{"formula": "Ag2HgSI2", "sg": "Cmc2_1", "xc": "DD-r²SCANH with spin-orbit coupling", "theoretical band gap [eV]": 2.8}
{"formula": "Rb2TlSn3F9", "sg": "P3c1", "xc": "r²SCAN", "mass per unit volume [g cm⁻³]": 4.75, "energy above the convex hull of competing phases [meV atom⁻¹]": 33, "E_coh per atom [eV atom⁻¹]": 3.93}
{"formula": "PbCN2", "sg": "P21/m", "xc": "r²SCAN+rVV10", "ΔH_f [eV atom⁻¹]": 0.0}
{"formula": "Ca2La3Ge3", "sg": "P63/mcm", "xc": "r²SCAN+rVV10", "ΔH_f [eV atom⁻¹]": -0.8}